Calculated properties

Compound  Symmetry  Case  Theory  Remark  Result
gaseous YH(vinyl)  -  name: hydrido(vinyl)yttrium  ωB97M-V//ωB97X-D3(BJ)  not checked against measurements  IE_ad 5.63 eV
amorphous In-Ga-O with In:Ga = 1:1  -  O atom (bonded to 2 In and 1 Ga; to 2 In and 2 Ga without the defect; 3.46 Å from the defect) at interstitial H (charge -1; as a hydroxyl; nearest metals In at 2.4 Å, Ga at 2.5 Å, In at 2.5 Å, In at 2.7 Å and Ga at 3.0 Å)  LAK on r2SCAN geometries  such values missed their lab check; a learned potential made the glass; metals trap two of the electrons, and in HSE06 such forms are almost never as stable as charge +1; includes a lasting rearrangement of the glass  oxygen-17 quadrupolar coupling C_Q 4.06 MHz
wurtzite GaN  -  vacancy–vacancy complex (Vac_Ga–Vac_N), minimum-energy configuration at every charge state  DD-r2SCAN  not checked against measurements  lowest principal value of the defect elastic dipole, q = -1, Fermi energy at the valence-band maximum (expansion positive) -6.6 eV; intermediate principal value of the elastic dipole tensor (positive = expansive) for charge state -1, Fermi level at the VBM -2.4 eV; largest principal value of the elastic dipole tensor in charge state -1 with the Fermi level at the VBM (positive for lattice expansion) 1.4 eV
InGaZnO4 with an amorphous structure  -  Zn atom (bonded to 4 O; 3.91 Å from the defect) at an O vacancy (charge +2; the missing O was bonded to 2 Ga and 1 Zn; nearest metals Ga at 1.6 Å, Zn at 1.9 Å, Zn at 2.5 Å, Ga at 2.8 Å and Zn at 3.1 Å)  DFT (r2SCAN)  such values missed their lab check; a learned potential made the glass; includes a lasting rearrangement of the glass  ⁶⁷Zn C_Q -24.1 MHz; EFG asymmetry parameter η 0.61
SiH3CH3 adsorbed on the (110) facet of Mo3Si with Si as the terminating layer  -  -  RPBE//rev-vdW-DF2  the same calculation in rev-vdW-DF2 missed its lab check on binding energies  harmonic free energy of adsorption at 10 Pa and 200 °C 0.48 eV; harmonic free energy of adsorption at 10 Pa and 300 °C 0.74 eV; harmonic free energy of adsorption at 10 Pa and 400 °C 0.99 eV
loss of a C atom from CNH* to the Co/Si-terminated CoSi(100) surface, leaving NH* + C*  -  -  RPBE//rev-vdW-DF2  not checked against measurements; the surface itself rearranges  reaction energy relative to isolated adsorbed species, without coadsorbate interactions 1.34 eV
near-interface oxygen vacancy in a-Al2O3/a-In3GaZn2O8  -  5.2 Å into the amorphous Al2O3 from interface 1, total charge +2, reaction: H in the O vacancy + H on a nearby anion → the vacancy + H2  r2SCAN + transition-state theory with a kT/h prefactor  one path at one site in one model; may include a change elsewhere in the stack; not checked against measurements  log10(kf/s⁻¹) with zero-point energy correction at 125 °C -16.3; log10(kf/s⁻¹) with zero-point energy correction at 400 °C -4.1; log10 of the backward rate constant in s⁻¹, including ZPE correction, at 125 °C -1.1; log10 of the backward rate constant in s⁻¹, including ZPE correction, at 400 °C 4.8
F-covered amorphous HfO2 (6.7 F atoms/nm²)  -  reaction Hf(CH3)4* → Hf vacancy + Hf(CH3)4(g) at a top Hf atom (originally bonded to 5 F and 1 O), 1.19 nm² supercell  RPBE//r2SCAN+rVV10  not checked against measurements; a state may be metastable; one patch of a glass that a learned potential made; the surface is metastable, as it has a lower form  desorption energy (E_des) of the etch product -0.37 eV
α-cristobalite SiO2(101) with 4.9 single silanols per nm²  -  reaction O-HfCl3* + OH → O-HfCl2(OH)* + Cl (ligand's substitution by a radical; following O-H* + HfCl4 → O-HfCl3* + HCl; the grafted Hf is bonded to one O and one OH of the surface), 1.63 nm² cell  rev-vdW-DF2//r2SCAN+rVV10  not checked against measurements; an electron probably moves on adsorption; the surface has already gained unpaired spins  adsorption energy before reaction (negative if bound) -1.63 eV
polar orthorhombic (Pca21) Hf0.5Zr0.5O2 with Al on 3.12% of the cation sites and Ta on 3.12% of the cation sites  -  stress-free, one quasi-random Hf15Zr15AlTaO64 cell  HSE06 on r2SCAN+rVV10 geometries  not checked against measurements  theoretical band gap (counting any defect levels) 5.26 eV
amorphous multicomponent oxide with In, Ga and Zn cations in a mole ratio of 1:1:2  -  O atom (bonded to 1 Ga and 2 Zn; to 1 Ga and 3 Zn without the defect; 2.73 Å from the defect) at an O vacancy holding one H (charge +1; as H on metal; the missing O was bonded to 1 Ga and 2 Zn; nearest metals Zn at 1.7 Å, Zn at 1.8 Å, Ga at 2.6 Å, Zn at 3.1 Å and Ga at 3.2 Å)  DFT (r2SCAN)  such values missed their lab check; a learned potential made the glass  oxygen-17 quadrupolar coupling C_Q -2.99 MHz; EFG asymmetry parameter η 0.77
the reaction Ta(CH3)3Cl2* + H* → Ta(CH3)3Cl* + HCl* on Si-terminated TaSi2(10-12)  -  -  RPBE//rev-vdW-DF2  -  activation barrier from reactants adsorbed at infinite separation 1.15 eV
Ca2Ni3Ge2  No. 51  r²SCAN geometry, b < c < a setting  LAK  -  specific Sharvin conductance, (111) plane 0.429 ×10¹⁵ S/m²
gaseous MoO(HCOO)Cl3  -  -  ωB97X-D3(BJ)  -  μ 1.17 D
W(110) (clean surface)  -  reaction [C6H5N3]* + Mo(CO)6 → [C6H5N3]Mo(CO)5* + CO at a full inhibitor layer of benzotriazole (bound by benzotriazole → C6H5N3*; 2.0 per nm²), surface cell area 1.48 nm²  optB88-vdW//r2SCAN+rVV10  not checked against measurements  ΔE‡ relative to the separated reactants 0.59 eV; Ea from the adsorbed state 1.24 eV; adsorbed-product state energy with respect to the isolated reactants -2.09 eV; reaction energy from the separated reactants to the separated products -0.12 eV
In2O3 with an amorphous structure  -  O atom (bonded to 3 In; 2.90 Å from the defect) at interstitial H (charge -1; as H on metal; nearest metals In at 1.9 Å, In at 2.0 Å, In at 2.8 Å, In at 2.8 Å and In at 3.3 Å)  DFT (r2SCAN)  such values missed their lab check; a learned potential made the glass; usually not the lowest form at this charge  oxygen-17 quadrupolar coupling C_Q 4.55 MHz; EFG asymmetry parameter η 0.68
Ti2N  No. 136  hydrogen interstitial defect (H_i), most favorable position, H 4-fold coordinated by Ti  DFT (r2SCAN)  -  energy quantum of the softest of the three localised hydrogen vibrations with the host held fixed 79 meV; energy quantum of the second-highest of the three localised hydrogen vibrations with the host held fixed 161 meV; vibrational quantum hν of H in a rigid host (stiffest of three modes) 161 meV
Sc3GaC  No. 221  geometry optimized at the r²SCAN level  PBEsol + Boltzmann transport with a constant mean free path  the same calculation in r2SCAN missed its lab check; its Fermi surface is small, so slight doping could change this greatly  ordinary low-field Hall coefficient RH at 295 K (negative for electrons) -122 ×10⁻¹⁰ m³/C
a single Cr adatom on bare TiN(111), ending in Ti  -  -  rev-vdW-DF2  the program warned about an electronic state  minimum adatom–Ti distance in the ground-state adsorption geometry 2.65 angstrom; adatom height at the lowest-energy site, relative to the outermost atom of the clean surface 2.03 angstrom; Bader charge q in the most favorable site -0.43 e; adatom local spin magnetic moment, magnitude, by Hirshfeld analysis at the energetically most favorable site 3.80 μ_B
a Ge dangling bond (backed by three Ge) near the interface of SiO2 on Ge(001)  -  0.7 Å into the Ge from interface 1, total charge +1, reaction: Ge-H + H on an anion → bare Ge + H2  HISS + transition-state theory with a kT/h prefactor  one path at one site in one model; the reactants have a lower arrangement; not checked against measurements  log10(kf/s⁻¹) with zero-point energy correction at 125 °C 4.9; log10(kf/s⁻¹) with zero-point energy correction at 400 °C 8.4
the gas-phase dissociation Si(OH)(OEt)2 → Si(OH)(OEt) + OEt  -  -  B2GP-PLYP-D3(BJ)//ωB97X-D3(BJ)  not checked against measurements; a structure keeps a stray imaginary mode  BDE(0 K) 2.85 eV
amorphous multicomponent oxide with In, Ga and Zn cations in a mole ratio of 10:1:1  -  O atom (neighbours In at 2.03 Å (which has 4 O), In at 2.15 Å (5 O), In at 2.36 Å (6 O); 1.37 Å from the defect) at an O vacancy (charge +2; the missing O was bonded to 3 In; nearest metals In at 2.1 Å, In at 2.3 Å, In at 2.5 Å, In at 2.9 Å and In at 3.4 Å), broadening width 1 eV, energies corrected to reproduce the experimental peak in ZnO  LAK with a full core hole on r2SCAN geometries  not checked against measurements; a learned potential made the glass  cross section at the 1st of 3 maxima in the O K-edge NEXAFS spectrum 1.09 Mb; σ_abs at O K-edge peak 2 of 3 0.52 Mb; O K-edge absorption cross section at the 3rd of 3 peaks 0.47 Mb
gas-phase reaction Si(NiPr2)(OMe)3 → Si(NHiPr)(OMe)3 + propene  -  -  transition-state theory on CCSD(T)//PBE0-D3(BJ)  not checked against measurements  log10 k_uni (s⁻¹) in the high-pressure limit at 200 °C -19.5; log10 k_uni (s⁻¹) in the high-pressure limit at 300 °C -13.8; log10 k_uni (s⁻¹) in the high-pressure limit at 400 °C -9.7
In4AsP3  P-43m  B on P's site, an ordered alloy  DD-RSH-CAM  not converged with the cell's size  (0/−) acceptor level above the valence band 0.22 eV; (0/−) acceptor level below the conduction band 0.96 eV
gaseous SnMeF  -  name: fluoro(methyl)tin  r2SCAN-D4//ωB97X-D3(BJ)  not checked against measurements  vertical ionization energy 8.77 eV; IE_ad 8.50 eV; vertical electron affinity (VEA) 0.90 eV; adiabatic electron affinity (AEA) 1.02 eV; anion vertical detachment energy 1.07 eV
organosilicate glass (SiCOH) with two methyl groups to three Si (modelled as Si27C18O45H54)  -  reaction Si-CH3 + H2 → Si-H + CH4 of one molecule with one Si-CH3 bond, at one 1.83 Å bond picked as typical, with the attacked Si bonded to 3 O and 1 C, and the leaving C to 3 H and 1 Si at angles of 109°, 110° and 113° to the bond  PBE0-D3(BJ) on r2SCAN+rVV10 geometries  barely checked against measurements; the glass is a bond-switching model; other bonds change too; probably about 0.2 eV too low, to judge by coupled cluster on molecules  transition-state energy relative to the gas-phase molecule and pristine glass 3.01 eV; E_act with respect to the molecule's most favorable state next to the bond 3.13 eV
pristine p(2×2)-reconstructed Si(100) with buckled dimers  -  C atom (in CH3; bonded to 3 H, and to Si of the surface) of reacted SiMe3(OMe) (split into C3H9OSi (on Si) and CH3 (on Si)), 0.85 nm⁻² coverage  r2SCAN ΔSCF on r2SCAN+rVV10 geometries  its lab check passed, but had no case like this; other products may be lower  C 1s XPS peak position on a binding-energy scale zeroed at the adsorbate-free surface's vacuum level and calibrated with one measured line 288.86 eV
CoSi2  No. 225  substitutional palladium on the cobalt site (Pd_Co)  RPBE  not checked against measurements  formation energy relative to the most stable Pd site in the extreme Co-rich limit, where a native defect has zero formation energy 0.00 eV; formation energy relative to the most stable Pd site in the extreme Si-rich limit, where a native defect has zero formation energy 0.00 eV; defect formation energy relative to the lowest-energy Pd site, with chemical potentials halfway between their extremes 0.00 eV
the reaction HCOOH* → COOH* + H* on Ru(10-11)  -  -  r2SCAN+rVV10//rev-vdW-DF2  the same calculation in rev-vdW-DF2 missed its lab check  Ea from the adsorbed reactant 0.06 eV; apparent activation barrier, referenced to the gas-phase reactant -1.30 eV
the gas-phase reaction AlHMe2 + H2O → AlMe2(OH) + H2  -  -  PBE0-D3(BJ)  not checked against measurements  enthalpy of reaction at 298 K -123.4 kJ mol⁻¹; reaction entropy at 298 K and 1 bar -23 J/(mol K)
single Sc atom on free-standing graphene with a one-ring six-atom hole  -  -  HSE06+rVV10 on r2SCAN+rVV10 geometries  the same calculation in r2SCAN+rVV10 missed its lab check  maximum binding energy over all sites, relative to the free atom (positive = bound) 8.88 eV; energy of the lowest-energy site referenced to the adatom on the pristine sheet -7.68 eV
N at the Σ3 (110) twist grain boundary in bcc Mo  -  interstitial, 1.19 solute atoms per nm²  PBEsol + Landauer transport  the same calculation in r2SCAN missed its lab check on pure metals' clean boundaries; may not be converged  segregation-induced change in GB specific resistance 0.052 fΩ m²; ASR (area-specific resistance) 0.794 fΩ m²; mean electron reflection probability 48.7 %; Landauer–Büttiker conductance per unit area 0.6139 ×10¹⁵ S/m²